DFT results

- CdMn2O3 (C2/m), no spin: DFT-LDA density of electronic states g(E) within roughly 0.4 eV on either side of the Fermi level 1.054 states/eV per atom
- Te (Pm-3m), at 4 GPa: r2SCAN meta-GGA density of electronic states g(E) within roughly 0.4 eV on either side of the Fermi level 0.508 states/eV per atom
- Co2Pt3Si10 (I4/mmm, No. 139): r2SCAN meta-GGA density of electronic states g(E) within roughly 0.4 eV on either side of the Fermi level 0.162 states/eV per atom
- HfZr2SiS8 (Pmm2, No. 25): SCAN density of electronic states g(E) within roughly 0.4 eV on either side of the Fermi level 0.303 states/eV per atom
- PtCrO2 (C2/m, No. 12): WC density of electronic states g(E) within roughly 0.4 eV on either side of the Fermi level 0.190 states/eV per atom, largest local magnetic moment (spin contribution) 2.454 Bohr magnetons
- Si7C6Ge (R3m, No. 160): rSCAN density of electronic states g(E) within roughly 0.4 eV on either side of the Fermi level 0.119 states/eV per atom
- HfTaC2 (P2/m), on the lattice of TiTaC2: LAK density of electronic states g(E) within roughly 0.4 eV on either side of the Fermi level 0.213 states/eV per atom
- CsOs2O6 (Fd-3m): DFT (PBE) density of electronic states g(E) within roughly 0.4 eV on either side of the Fermi level 0.603 states/eV per atom
- Ba2LaCu3O7 (Pmmm), +3% biaxial strain in the (001) plane: DFT (PBEsol) (remark: doubtful) density of electronic states g(E) within roughly 0.4 eV on either side of the Fermi level 0.413 states/eV per atom, strain energy 18.64 meV atom⁻¹
- NbMoPt4Si6 (Pm, No. 6), -1.5% uniaxial strain along [010], other dimensions held: DFT (PBEsol) density of electronic states g(E) within roughly 0.4 eV on either side of the Fermi level 0.221 states/eV per atom, strain energy 3.258 meV atom⁻¹, uniaxial stress (tension positive) -4.711 GPa
- Pb5Ge11 (P3m1, No. 156), +3% biaxial strain in the (0001) plane, other dimensions held: r2SCAN meta-GGA (remark: doubtful: the k-mesh, or the interpolation on it, may be too coarse) density of electronic states g(E) within roughly 0.4 eV on either side of the Fermi level 0.162 states/eV per atom
- Pd2Se3S (Pc), at 3 GPa: r2SCAN meta-GGA density of electronic states g(E) within roughly 0.4 eV on either side of the Fermi level 0.540 states/eV per atom
- Mo2C (Pbcn), +3% biaxial strain in the (001) plane: r2SCAN meta-GGA density of electronic states g(E) within roughly 0.4 eV on either side of the Fermi level 0.586 states/eV per atom
- AuNi3Sn4 (Pmma, No. 51): r²SCAN+rVV10 density of electronic states g(E) within roughly 0.4 eV on either side of the Fermi level 0.462 states/eV per atom
- TiNbN2 (C2/m, No. 12), +1.6% uniaxial strain along [100]: r2SCAN meta-GGA density of electronic states g(E) within roughly 0.4 eV on either side of the Fermi level 0.408 states/eV per atom
- W3ReS2Se6 (Pm, No. 6), +1% biaxial strain in the (001) plane: DFT-LDA density of electronic states g(E) within roughly 0.4 eV on either side of the Fermi level 0.211 states/eV per atom
- Ba2Au3Sb3O8 (R32): DFT (PBE) density of electronic states g(E) within roughly 0.4 eV on either side of the Fermi level 0.377 states/eV per atom
- TaNbV2O8 (P-1), no spin: DFT (PBE) density of electronic states g(E) within roughly 0.4 eV on either side of the Fermi level 0.767 states/eV per atom, energy difference E − E_FM (reference initialized as FM) 436.4 meV per V atom
- La7Ni3 (P63mc), +1.5% shear strain between [11-20] and [0001]: optB88-vdW density of electronic states g(E) within roughly 0.4 eV on either side of the Fermi level 1.086 states/eV per atom
- HfV2TiSi8 (Cm, No. 8), -0.5% biaxial strain in the (001) plane: DFT (PBEsol) density of electronic states g(E) within roughly 0.4 eV on either side of the Fermi level 0.456 states/eV per atom, strain energy 0.509 meV atom⁻¹, mean in-plane stress (negative in compression) -1.147 GPa
- Zr2CN (P3m1, No. 156): r²SCAN+rVV10 density of electronic states g(E) within roughly 0.4 eV on either side of the Fermi level 0.238 states/eV per atom
- Hf2WVO8 (Cmmm), +1% biaxial strain in the (100) plane: r2SCAN meta-GGA density of electronic states g(E) within roughly 0.4 eV on either side of the Fermi level 0.309 states/eV per atom, spin polarization near the Fermi level 70.76 %, largest local magnetic moment (spin contribution) 1.957 Bohr magnetons, strain energy 3.709 meV atom⁻¹, mean in-plane stress (negative in compression) 4.919 GPa
- Ta3AlC2 (P63/mmc): rev-vdW-DF2 density of electronic states g(E) within roughly 0.4 eV on either side of the Fermi level 0.198 states/eV per atom
- CsCl-type HgMn (Pm-3m, No. 221): RPBE density of electronic states g(E) within roughly 0.4 eV on either side of the Fermi level 0.567 states/eV per atom, largest local magnetic moment (spin contribution) 4.061 Bohr magnetons [experiment: ordered moment = 3.7 μB (powder, for Mn, neutron diffraction)]